First-principles data

amorphous In-Zn-O with In:Zn = 5:1, O atom (bonded to 4 In at 2.08 to 2.32 Å), non-defective cell, melt-quench realization 5
functional: r²SCAN
remark: such values missed their lab check; a learned potential made the glass
C_Q (e²qQ/h) of ¹⁷O: 2.62 MHz
EFG asymmetry parameter η: 0.34

Ga2O3 with an amorphous structure, O atom (bonded to 3 Ga; 3.26 Å from the defect) at interstitial H (charge -1; as a hydroxyl; nearest metals Ga at 2.4 Å, Ga at 2.4 Å, Ga at 2.6 Å, Ga at 2.6 Å and Ga at 2.6 Å)
functional: LAK on r2SCAN geometries
remark: such values missed their lab check; a learned potential made the glass; metals trap two of the electrons; includes a lasting rearrangement of the glass
C_Q (e²qQ/h) of ¹⁷O: 4.77 MHz

amorphous In-Zn-O with In:Zn = 1:2, O atom (bonded to 2 In and 2 Zn; to 2 In and 3 Zn without the defect; 2.65 Å from the defect) at an O vacancy (charge +2; the missing O was bonded to 1 In and 3 Zn; nearest metals Zn at 2.0 Å, Zn at 2.1 Å, Zn at 2.5 Å, In at 2.8 Å and In at 2.9 Å)
functional: r²SCAN
remark: such values missed their lab check; a learned potential made the glass; includes a lasting rearrangement of the glass
C_Q (e²qQ/h) of ¹⁷O: 2.78 MHz
EFG asymmetry parameter η: 0.44

amorphous In-Ga-O with In:Ga = 1:1, O atom (bonded to 3 In and 1 Ga; to 2 In and 1 Ga without the defect; 2.96 Å from the defect) at interstitial H (charge -1; as H on metal; nearest metals Ga at 1.8 Å, In at 1.9 Å, In at 3.0 Å, In at 3.6 Å and In at 3.7 Å)
functional: r²SCAN
remark: such values missed their lab check; a learned potential made the glass; usually not the lowest form at this charge; includes a lasting rearrangement of the glass
C_Q (e²qQ/h) of ¹⁷O: 3.04 MHz
EFG asymmetry parameter η: 0.48